{"compound": "the reaction CH3C(CH3)NCCHN* → CH3C(CH2)NCCHN* + H* on Co/Si-terminated CoSi(100)", "method": "optB88-vdW//rev-vdW-DF2", "remark": "the same calculation in rev-vdW-DF2 missed its lab check", "E_a from the adsorbed reactant [eV]": 0.64}
{"compound": "an N dangling bond (backed by two Al and one Ga) near the interface of Si3N4 on the polar faces of Al0.25Ga0.75N", "system": "0.8 Å into the Al0.25Ga0.75N from interface 2, the N face, (000-1), of Al0.25Ga0.75N against Si3N4, total charge 0, reaction: N-H + H′2 → N-H′ + HH′", "method": "RPBE + transition-state theory with a kT/h prefactor", "remark": "one path at one site in one model; an end point may not be fully relaxed; more than one step, with one saddle converged; not checked against measurements", "log10 of the zero-point-energy-corrected forward reaction frequency in Hz (s⁻¹) at 125 °C": 6.3, "log10 of the zero-point-energy-corrected forward reaction frequency in Hz (s⁻¹) at 400 °C": 9.3}
{"compound": "amorphous In-Zn mixed oxide with a molar In-to-Zn ratio of 1:5", "system": "nearest metal to an H on metal at an O vacancy holding one H (charge -1; with two electrons trapped on metals)", "method": "HSE06 ΔSCF on r²SCAN geometries", "remark": "not checked against measurements; a learned potential made the glass; without the cell's charged background, about 0.2 eV higher per unit of positive charge; most sites may ionize in a larger cell; most sites are probably less stable than at charge +1", "average Zn 2p chemical shift at 4 zinc sites from the mean zinc binding energy in the defect-free film [eV]": 0.36, "minimum Zn 2p core-level binding-energy shift over 4 Zn sites (relative to the Zn mean in the defect-free film) [eV]": -0.13, "highest Zn 2p core-level shift among 4 Zn sites, relative to the mean Zn 2p binding energy of the defect-free film [eV]": 0.64}
{"compound": "amorphous In-Ga-Zn oxide (In:Ga:Zn = 5:1:6)", "system": "O atom (bonded to 3 In and 1 Zn; to 3 In without the defect; 3.34 Å from the defect) at an O vacancy (charge 0; the missing O was bonded to 4 In; nearest metals In at 1.5 Å, In at 2.1 Å, In at 2.2 Å, In at 2.6 Å and Zn at 3.7 Å)", "method": "HSE06 on r²SCAN geometries", "remark": "such values missed their lab check; a learned potential made the glass; the sign means little, as η is near 1", "C_Q (e²qQ/h) of ¹⁷O [MHz]": 2.89}
{"compound": "η-MgZn2", "space_group": "P63/mmc", "system": "r2SCAN structure", "method": "HSE06 hybrid DFT", "average Fermi velocity [×10⁵ m/s]": 9.77}
{"compound": "HF on the bare (001) surface of anatase TiO2", "system": "coverage 0.78 per nm², reacted: split into F (on Ti) and H (on O), 1 F-H bond opened", "method": "ωB97M-V//r²SCAN+rVV10", "remark": "not checked against measurements; the real surface's reconstruction is left out", "reactive adsorption energy relative to the gas-phase molecule (negative = exothermic) [eV]": -2.59}
{"compound": "H2O adsorbate on the Al/Co-terminated CoAl(110) facet", "method": "optB88-vdW//rev-vdW-DF2", "remark": "the same calculation in rev-vdW-DF2 missed its lab check", "ΔE_ads (negative for stable adsorption) [eV]": -0.47}
{"compound": "Cl-atom loss on electron ionization of gaseous MoOCl(NH2) (products: MoO(NH2)⁺ + Cl + 2 e⁻)", "method": "PBE0-D3(BJ)//ωB97X-D3(BJ)", "remark": "not checked against measurements; a ground state's spin is unsure", "E_th (thermochemical, 0 K) [eV]": 12.04}
{"compound": "TiN(001)/a-ZrO2/TiN(001) stack with 5.2 extra O atoms per nm²", "system": "added O atom (bonded to 2 Ti at 1.99 to 2.00 Å and 2 Zr at 2.20 to 2.67 Å; 1.9 Å into the amorphous ZrO2 from the electrode's outer plane) at interstitial O (1.9 Å into the amorphous ZrO2 from the electrode's outer plane) in a stack", "method": "PBEsol ΔSCF on r²SCAN geometries", "remark": "atoms' shifts narrowly missed their lab check; one small model of the interface; includes a wider rearrangement of the stack; the oxide's binding energies are probably too high", "O 1s CEBE (zero at E_F, scale calibrated to one measured line) [eV]": 529.80}
{"compound": "gas-phase reaction Zr(OMe)4 + H2S → Zr(OMe)3(SH) + MeOH", "method": "CCSD(T)//PBE0-D3(BJ)", "remark": "not checked against measurements", "reaction enthalpy change, ΔH_rxn (298 K) [kJ mol⁻¹]": 35.5}
{"compound": "HF adsorbed on α-quartz SiO2(10-10) with 7.6 vicinal silanols per nm²", "system": "intact molecule, surface coverage 0.76 nm^-2", "method": "r²SCAN+rVV10", "remark": "this method missed its lab check", "binding energy to the surface (negative if bound) [eV]": -0.66}
{"compound": "2H-phase WS2 (P63/mmc) with 6.25% substitution of Br for S (dopant density 2.3×10²¹ cm⁻³)", "system": "layered bulk, periodic dopants (q = 0), undoped r2SCAN+rVV10 cell, w/o SOC", "method": "LAK on r²SCAN+rVV10 geometries", "remark": "not checked against measurements", "rigid-band Fermi level above the CBM of the pristine host at the same electron density [eV]": 0.268, "rigid-band density of states at the Fermi level of the undoped host at the same electron concentration [per eV per cm³]": 1.6e+22}
{"compound": "B2 TiRu", "space_group": "Pm-3m, #221", "system": "r2SCAN-relaxed structure", "method": "PBEsol + Boltzmann transport with a constant mean free path", "remark": "not checked against measurements", "three-axis average of the transverse orbital MR at a field-mean free path product of 100 T nm [%]": 0.48, "three-axis average of the transverse orbital MR at a field-mean free path product of 1000 T nm [%]": 30, "longitudinal Lorentz-force magnetoresistance Δρ/ρ_0 (three-axis mean, B × mean free path = 100 T nm) [%]": 0.030, "longitudinal Lorentz-force magnetoresistance Δρ/ρ_0 (three-axis mean, B × mean free path = 1000 T nm) [%]": 0.69}
{"compound": "cyclo[CH2CH2CH2CH2CH2]* → cyclo[CH2CH2CH2CH2CH]* + H* on δ-Ni2Si(100) with Ni termination, lattice axes ordered b < a < c", "method": "rev-vdW-DF2", "remark": "this method missed its lab check", "E_a from the adsorbed reactant [eV]": 0.84, "transition-state energy referenced to the vapour-phase reactant [eV]": 0.15}
{"compound": "wurtzite gallium nitride", "system": "substitutional P on the N site (P_N), charge +1, spin 1/2, about C1 symmetry, nucleus: N with 4 Ga at 1.92 to 1.97 Å, 3.22 Å from the atom with the most spin", "method": "HSE06 hybrid DFT", "p-projected spin magnetization within the atom's PAW sphere [electrons]": 0.074}
{"compound": "scandium trialuminide (Al3Sc)", "space_group": "Pm-3m, #221", "system": "C atoms randomly occupying interstitial sites, N_defects/N_sites = 2.9/100", "method": "LDA on PBEsol geometries", "density of states at the Fermi level [states/(eV atom)]": 0.34}